tetragonal MgPdSi (P4/nmm, #129) | r2SCAN meta-GGA | net magnetic moment μ: 0.00 μB per atom
tetragonal La6Co13In (I4/mcm, #140) | r2SCAN meta-GGA | formation energy: -0.09 eV per atom
tetragonal K4NiO4 (I-4, #82) | HSE06 hybrid DFT | net magnetic moment μ: 0.22 μB per atom
orthorhombic Na2CuTaSe4 (I222, #23) | HSE06 hybrid DFT | theoretical E_gap: 2.61 eV
monoclinic Na2ZnTiO4 (P2/c, #13) | r2SCAN meta-GGA | high-frequency dielectric constant ε∞ (r2SCAN): 4.05
monoclinic BaSF (C2/m, #12) | r2SCAN+rVV10 | net magnetic moment μ: 0.00 μB per atom
tetragonal Na4BaO3 (I-4m2, #119) | r2SCAN meta-GGA | theoretical smallest direct band-gap energy Eg,dir: 2.66 eV
rhombohedral Ti3NH4 (R-3m, #166) | r2SCAN meta-GGA | formation energy: -0.92 eV per atom